1. AgGa3Al [P63mc], neutral Ga-on-Ag antisite, 40-atom cell: rev-vdW-DF2 (remark: doubtful) DOS within ~0.4 eV of E_F 0.339 states/eV per atom
2. La2Pd2Sn, (100) film, about 12 Å thick (on the ordered crystal's own axes), with Sm for the outermost La: GGA-PBEsol total magnetic moment per atom 0.79 μB/atom
3. Pd2Au3AgIn3 [P-62m], neutral Ag-on-In antisite, 27-atom cell: r2SCAN+rVV10 DOS within ~0.4 eV of E_F 0.324 states/eV per atom
4. ordered In₀.₇₅Ga₀.₂₅Sb [Cm], selenium-on-antimony substitution (site 6 of 8), sublattice concentration 1/24: HSE calculated energy gap between occupied and unoccupied states 0.000 eV
5. Rb2Mg2BiAs [Imma]: GGA-PBEsol conduction-band effective mass 0.09 m₀
6. La₃Ir [Pnma], (100) surface, 11.0 Å thick film: MACE-MPA-0 (machine-learned potential) E_surf 0.80 J/m2
7. CrRu₃ [Imm2], (100) surface, 6.7 Å thick film: r2SCAN+rVV10 (remark: doubtful: the cells may be in different spin or electronic states, so their differences needn't come from the stated change) DOS within ~0.2 eV of E_F 1.004 states/eV per atom
8. beta-Mn-type Mo₃Al₂C, nickel-on-aluminum substitution, sublattice concentration 1/8: SevenNet-l3i5 (machine-learned potential) ΔE_sub -0.03 eV